{"formula": "IrSn2", "sg": "Fm-3m, cubic", "case": "vanadium-on-Sn substitution, 1 in 16", "xc": "TPSS", "remark": "doubtful: it includes the strain energy of another functional's geometry", "ΔE_sub [eV]": 0.28}
{"formula": "CN", "sg": "Pnnm, orthorhombic", "case": "Se-on-N substitution (SeN), 1 in 32", "xc": "LDA", "remark": "doubtful: it includes the strain energy of another functional's geometry", "ΔE_sub [eV]": 9.73}
{"formula": "Ti2Rh", "sg": "I4/mmm, tetragonal", "case": "Si-on-Ti substitution (SiTi), 1 in 18", "xc": "SOGGA", "ΔE_sub [eV]": -0.81}
{"formula": "Pd2Au5Zn", "sg": "Pbam, orthorhombic", "case": "Pt-on-Au substitution (PtAu) (site 3 of 3), 1 in 20", "xc": "MS-PBEl", "remark": "doubtful: it includes the strain energy of another functional's geometry", "ΔE_sub [eV]": 0.24}